Simulation summary

The (10-10) facet of Sc₂InAl₃N₆ (P31m) (d_slab = 4.9 Å) was studied in PET-OMat-S+D3(BJ) (machine-learned potential), where its surface energy γ equals 1.90 J/m2.

A neutral vacancy on the Fe sublattice (V_{Fe}) in C15 ZrFe₂ (Fd-3m) (24 atoms per supercell) was studied in DFT (PBE), where its mean outward NN displacement Δr around the defect equals -0.012 Å and its largest displacement of a host atom equals 0.022 Å.